Calculated properties

When Al on Si's site with added H near the interface of SiO2 on the polar faces of 4H-SiC (3.2 Å into the 4H-SiC from interface 1, the Si face, (0001), of 4H-SiC against SiO2) is calculated with HSE06 hybrid DFT (remark: one site in one model; shallow levels aren't counted), the most stable charge state from the VBM to the CBM of 4H-SiC is 0.00 e.